## YCO (C2/m)
hybrid DFT (HSE06) results
mean distance from the Y site to its 4 nearest neighbours: 2.253 Å

## Nb₂W₃C₂N₃ (P3m1)
SOGGA11 results
calculated band gap: 0.00 eV

## LaLuV₂O₈ (I4̄m2)
DFT (PBEsol) results
static permittivity: 13.1

## Cu₄Hg₂SiGeS₈ (Pm), [100] axis strained uniaxially by -1%
DFT (r2SCAN) results
energy relative to the unstrained cell: 0.758 meV/atom
uniaxial stress, positive in tension: -1.239 GPa

## ScSbSeTe2 (C2/m)
r2SCAN+D3(BJ) results
lowest optical phonon at the zone centre (negative if imaginary): 40.45 cm⁻¹

## BaMnGe (P4/nmm)
PBEsol+SOC results
net moment: 1.18 μB/atom

## ScGe₂InSe₅ (P3m1), at the lattice parameters of ScGe₂BiSe₅
rev-vdW-DF2 results
density of states within about 0.2 eV of the Fermi level: 0.342 states/eV per atom

## Sn2BiSbS5 (R3m)
LAK results
remark: doubtful: it includes the strain energy of another functional's geometry
energy of formation: -0.32 eV/atom

## PdP₂S₆ (Pmna)
DFT (r2SCAN) results
mean electronic relative permittivity: 7.049
long-wavelength refractive index (mean over directions): 2.655

## In5AlSb6 (R3)
SevenNet-0 (machine-learned potential) results
remark: without LO-TO splitting
top optical phonon: 261 cm-1

## HfPdGe2 (P4/mmm)
DFT (r2SCAN) results
density of states within about 0.2 eV of the Fermi level: 0.485 states/eV per atom
mean Fermi velocity: 6.040 10⁵ m/s
Drude plasma energy (mean over directions): 6.282 eV
Drude plasma energy (in the basal plane): 5.771 eV
Drude plasma energy (along c): 7.196 eV
resistivity times mean free path, ρλ (mean over directions): 9.320 10⁻¹⁶ Ω m²

## LaPd₂Ga₃ (P6/mmm), at the lattice parameters of LaCu₂Ga₃
DFT (r2SCAN) results
density of states within about 0.2 eV of the Fermi level: 0.419 states/eV per atom
Drude plasma energy (mean over directions): 6.013 eV
Drude plasma energy (in the basal plane): 6.277 eV
Drude plasma energy (along c): 5.448 eV
resistivity times mean free path, ρλ (mean over directions): 10.92 10⁻¹⁶ Ω m²
resistivity times mean free path, ρλ (in the basal plane): 10.00 10⁻¹⁶ Ω m²